At the HSE06 level, intermetallic Co₂PdNi (112̄0) (P6̄m2, no. 187) (6.4 Å thick layer) shows an E_vac − EF of 4.2 eV.

At the PET-OMAD-S (machine-learned potential) level, a neutral Ca interstitial in CaCuSn (P31m) (27-atom cell, from the pure elements) (remark: doubtful: the cell, or its vacuum, may be too small for this result) shows a formation energy E_f of 2.3 eV.